Task: estimate the r2SCAN result for a Ga atom (bonded to 4 O; 3.48 Å from the defect) at an O vacancy holding two H (charge +2; as one H on metal and a hydroxyl; the missing O was bonded to 3 Ga; nearest metals Ga at 1.7 Å, Ga at 2.1 Å, Ga at 2.9 Å, Ga at 3.3 Å and Ga at 3.4 Å) in amorphous Ga2O3 (remark: not checked against measurements; a learned potential made the glass; without the cell's charged background, about 0.2 eV higher per unit of positive charge; with the core hole its sign may differ).
Answer: initial-state gallium 1s core-electron binding energy minus its mean value in the film without defects -0.04 eV and initial-state chemical shift of the Ga 1s XPS binding energy from the same atom's defect-free value 0.02 eV

Task: estimate the r2SCAN result for a Ga atom (neighbours O at 1.84, 1.85 and 1.88 Å; H at 1.66 Å; nearest metal Ga at 3.10 Å; 1.66 Å from the defect) at an O vacancy holding one H (charge +1; as H on metal; the missing O was bonded to 3 Ga; nearest metals Ga at 1.7 Å, Ga at 2.1 Å, Ga at 2.2 Å, Ga at 3.4 Å and Ga at 3.6 Å) in amorphous InGaO_x (In/Ga = 1/5) (remark: not checked against measurements; a learned potential made the glass; the structure isn't a minimum in HSE06; without the cell's charged background, about 0.2 eV higher per unit of positive charge; with the core hole its sign may differ).
Answer: initial-state gallium 1s core-electron binding energy minus its mean value in the film without defects 0.87 eV and initial-state chemical shift of the Ga 1s XPS binding energy from the same atom's defect-free value 1.01 eV

Q: What does r2SCAN give for a Ga atom (bonded to 4 O; to 5 O without the defect; 2.18 Å from the defect) at an O vacancy with one H 2.5 Å away (charge +1; as H on metal; the missing O was bonded to 3 Ga; the metals nearest to the vacant site are Ga at 1.8 Å, Ga at 2.2 Å, Ga at 2.3 Å, Zn at 2.8 Å and Ga at 3.1 Å) in amorphous In-Ga-Zn oxide (In:Ga:Zn = 1:4:1) (remark: not checked against measurements; a learned potential made the glass; without the cell's charged background, about 0.2 eV higher per unit of positive charge; with the core hole its sign may differ)?
A: The initial-state gallium 1s core-electron binding energy minus its mean value in the film without defects is 0.26 eV and the initial-state chemical shift of the Ga 1s XPS binding energy from the same atom's defect-free value is 0.32 eV.

Q: What does r2SCAN give for a Ga atom (bonded to 3 O; to 4 O without the defect; 1.54 Å from the defect) at an O vacancy with one H 3.9 Å away (charge -1; as H on metal; the missing O was bonded to 3 Ga; the metals nearest to the vacant site are Ga at 1.3 Å, Ga at 1.5 Å, Zn at 1.8 Å, Zn at 3.2 Å and Zn at 3.3 Å) in amorphous GaZnO_x (Ga/Zn = 1/1) (remark: not checked against measurements; a learned potential made the glass; metals trap two of the electrons; without the cell's charged background, about 0.2 eV higher per unit of positive charge; with the core hole its sign may differ)?
A: The initial-state gallium 1s core-electron binding energy minus its mean value in the film without defects is 0.07 eV and the initial-state chemical shift of the Ga 1s XPS binding energy from the same atom's defect-free value is 0.33 eV.

Q: What does r2SCAN give for a Ga atom (bonded to 4 O; 3.51 Å from the defect) at interstitial H (charge -1; as a hydroxyl; nearest metals Zn at 2.3 Å, Ga at 2.5 Å, Ga at 3.1 Å, Zn at 3.4 Å and Ga at 3.4 Å) in amorphous GaZnO_x (Ga/Zn = 2/1) (remark: not checked against measurements; a learned potential made the glass; metals trap two of the electrons; without the cell's charged background, about 0.2 eV higher per unit of positive charge; with the core hole its sign may differ)?
A: The initial-state gallium 1s core-electron binding energy minus its mean value in the film without defects is -0.49 eV and the initial-state chemical shift of the Ga 1s XPS binding energy from the same atom's defect-free value is -0.13 eV.

Q: What does r2SCAN give for a Ga atom (bonded to 4 O; 3.81 Å from the defect) at an O vacancy holding one H (charge -1; as H on metal; the missing O was bonded to 1 Ga and 3 Zn; nearest metals Zn at 1.8 Å, Zn at 1.9 Å, Ga at 2.3 Å, Zn at 2.4 Å and Zn at 3.3 Å) in amorphous GaZnO_x (Ga/Zn = 1/2) (remark: not checked against measurements; a learned potential made the glass; metals trap two of the electrons, and in HSE06 such forms are almost never as stable as charge +1; includes a lasting rearrangement of the glass; without the cell's charged background, about 0.2 eV higher per unit of positive charge; with the core hole its sign may differ)?
A: The initial-state gallium 1s core-electron binding energy minus its mean value in the film without defects is -0.63 eV and the initial-state chemical shift of the Ga 1s XPS binding energy from the same atom's defect-free value is -0.08 eV.

Task: estimate the r2SCAN result for a Ga atom (bonded to 4 O; to 5 O without the defect; 2.30 Å from the defect) at an O vacancy with one H 2.3 Å away (charge -1; as H on metal; the missing O was bonded to 1 In and 3 Ga; the metals nearest to the vacant site are Ga at 1.6 Å, Ga at 1.7 Å, Ga at 2.3 Å, In at 2.7 Å and Ga at 3.3 Å) in amorphous InGaO_x (In/Ga = 1/2) (remark: not checked against measurements; a learned potential made the glass; metals trap two of the electrons, and in HSE06 such forms are almost never as stable as charge +1; without the cell's charged background, about 0.2 eV higher per unit of positive charge; with the core hole its sign may differ).
Answer: initial-state gallium 1s core-electron binding energy minus its mean value in the film without defects 0.41 eV and initial-state chemical shift of the Ga 1s XPS binding energy from the same atom's defect-free value 0.29 eV

Task: estimate the r2SCAN result for a Ga atom (neighbours O at 1.81, 1.82, 1.87 and 1.90 Å; nearest metal Zn at 2.80 Å) in amorphous phase of In-Ga-Zn-O with 2:1:3 cation stoichiometry (defect-free, quenched sample 5) (remark: not checked against measurements; a learned potential made the glass).
Answer: initial-state gallium 1s core-electron binding energy minus its mean value in the film without defects 0.20 eV